DFT results

Formula & Space group & System & Functional & Remark & Result \\
\hline
Hf3S2SeTe3 & P31m & - & HSE06+D3(BJ) & - & theoretical lowest direct bandgap 1.227 eV \\
BiCa2O6Sc(010) & P21/c & 8.6 Å thin film & MS1 & - & electron affinity χ 4.42 eV \\
AlCu2Y3(110) & P4/mmm & 4.9 Å thin film & DFT-PBEsol & - & vacuum work function 3.23 eV \\
Au4BaSn2Sr3 & C2 & - & PET-MAD-S 1.6 (machine-learned potential) & - & formation energy -0.80 eV atom⁻¹ \\
K2Na2O4Th(001) & C2/m & 14.2 Å thin film & DFT-r2SCAN & - & ionization energy 2.80 eV \\
A15 AuTa3 & Pm-3n & Mg_Au defect, sublattice concentration 1/8 & DFT-PBEsol & - & density of states N(E) averaged over approximately EF ± 0.4 eV 1.061 states/eV per atom \\
CaO6V2 & C2/m & C_O defect (site 3 of 3), sublattice concentration 1/18 & MVS & doubtful: differences from other cells or methods may come from unequal k-meshes, smearings or other settings & largest on-site spin moment 0.727 Bohr magnetons \\
Y4ZnGa3 & Pmm2 & - & vdW-DF2 & - & density of states N(E) averaged over approximately EF ± 0.4 eV 1.002 states/eV per atom \\
roterbärite (BiCuPdSe3) & - & - & DFT-r2SCAN & - & theoretical bandgap energy 0.48 eV \\
AuSr2Zn3 & Fmmm & Cd_Zn defect (site 2 of 2), sublattice concentration 1/18 & DFT-PBEsol & - & substitutional energy -0.01 eV \\
ordered Hf0.5Ti0.5Mn2 & F-43m & Zr_Ti defect, sublattice concentration 1/4 & DFT-r2SCAN & doubtful & substitutional energy 0.27 eV \\
AgLaMgSi2(100) & I-4m2 & 8.5 Å thin film & DFT-PBEsol & - & E_surf 1.34 J/m2 \\